First-principles data

w-aluminum nitride, Pd dopant on an Al site (Pd<sub>Al</sub>) by r2SCAN, against HSE06's band edges -> donor level below the CBM 4.20 eV, defect acceptor level above the valence band edge 2.79 eV, energy separation between the deepest defect level and the nearest band edge 2.79 eV
zinc blende indium(III) phosphide (space group F-43m, no. 216), N interstitial (N<sub>i</sub>) by r2SCAN, against HSE06's band edges -> donor level below the CBM 0.89 eV, defect acceptor level above the valence band edge 1.19 eV, energy separation between the deepest defect level and the nearest band edge 0.46 eV